Sn₂Si₃C₄Ge (Cm), (001) in-plane biaxial strain of +3%
functional: r2SCAN meta-GGA
remark: doubtful: the k-mesh, or the interpolation on it, may be too coarse
D(E) averaged from about 0.2 eV below to about 0.2 eV above EF: 0.076 states/eV per atom

MgCuPI (P4/mmm)
functional: PBEsol+SOC
D(E) averaged from about 0.2 eV below to about 0.2 eV above EF: 0.602 states/eV per atom